1. Rb₂HgGeSe₄ (space group I-42m, #121): r²SCAN+SOC theoretical bandgap energy 1.8 eV
2. CuAgIn₂S₄ (space group I-4, #82): HSE lowest Γ-point phonon frequency excluding acoustic modes (imaginary reported as negative) 51.36 cm^-1